- interstitial O near the interface of amorphous SiO2 on amorphous InGaZnO4, 1.1 Å into the amorphous InGaZnO4 from interface 2, bonded to 3 In at charge +2, bonded to 1 Ga + 2 Zn at charge -2: HSE06 hybrid DFT (remark: one site in one model; a metastable level; the glass itself may hold the carrier; not converged with the cell's size; this method missed its lab check) transition level above valence band of amorphous InGaZnO4 (-1/-2) 1.75 eV, transition level below conduction band of amorphous InGaZnO4 (-1/-2) 0.87 eV, transition level above valence band of amorphous SiO2 (-1/-2) 2.91 eV, transition level below conduction band of amorphous SiO2 (-1/-2) 4.56 eV